DFT results

When the reaction B(CH3)3(g) → B(CH3)2* + CH3* (dissociative adsorption) at the two atoms of one dimer (bare Ge and bare Ge) on Ge(001)-(2×1) with all other surface sites capped by H (cell cross-section 2.56 nm² parallel to the surface) is calculated with r2SCAN+rVV10, the formed B-Ge bond length in the final state (FS) is 2.07 Å and the formed C-Ge bond length in the final state (FS) is 1.97 Å.
When the (F_O–Fᵢ) defect complex in bixbyite In₂O₃ (space group No. 206) (charge 0, atom: F with 3 In at 2.11 to 2.27 Å, 1 F at 2.38 Å and 2 O at 2.63 to 2.70 Å, part of the defect) is calculated with r²SCAN, the F Bader charge q (ground state) is -0.79 e.
When the reaction MoO2I* → MoOI* + O* on Mo(110) is calculated with optB88-vdW//rev-vdW-DF2 (remark: the same calculation in rev-vdW-DF2 missed its lab check; a bond is so stretched that an adsorbate may be little more than its pieces; the saddle has no imaginary mode on a rigid slab; an earlier saddle may be higher), the barrier height from the adsorbed reactant to the transition state is 0.26 eV.
We ran ωB97X-D3(BJ) on the gas-phase ligand exchange Rh(acac)(cod) + Zn(C2H5)2 → Rh(C2H5)(cod) + Zn(C2H5)(acac) (acac: acetylacetonate, cod: 1,5-cyclooctadiene) and found that its entropy of reaction at 298 K and 1 bar is 11.0 J/(mol K) and its zero-point energy difference (products minus reactants) is -5.7 kJ/mol.
We ran PBE0-D3(BJ) on the gas-phase reaction [V(NMe2)4]2 → 2 V(NMe2)4 (remark: not checked against measurements; a ground state's spin is unsure; the dimer is a loose pair) and found that its Δ_dissH(298 K) is 19.5 kJ/mol and its reaction entropy at 298 K and 1 bar is 172 J/(mol K).
We ran PBE0-D3(BJ)//ωB97X-D3(BJ) on the electron-impact fragmentation of Pt(OAc)₂ gas into the positive ion Pt(OAc)⁺ and the negative ion OAc⁻ (remark: not checked against measurements) and found that its Eth (thermochemical, 0 K) is 9.65 eV.
We ran ωB97M-V//r2SCAN+rVV10 on the reaction [C2H3O2]* + Hf(NMe2)4 → NMe2* + [C2H3O2]Hf(NMe2)3 (Hf(NMe2)4 = tetrakis(dimethylamido)hafnium) at a full inhibitor layer of acetic acid (bound by AcOH + OH* → C2H3O2* + H2O; 3.4 per nm²) on a-SiO₂ (4.1 OH/nm²) (cell footprint 1.45 nm²) (remark: not checked against measurements; from a constrained structure, not a true saddle; one patch of a glass that a learned potential made; the slab has a lower form) and found that its ETS − E(separated reactants) is -1.18 eV and its activation barrier from the adsorbed state is 0.00 eV.
We ran B2GP-PLYP-D3(BJ)//ωB97X-D3(BJ) on dissociative electron capture by gaseous CHFBr to give CHBr⁻ and atomic fluorine (remark: not checked against measurements) and found that its Eth (thermochemical, 0 K) is 3.38 eV.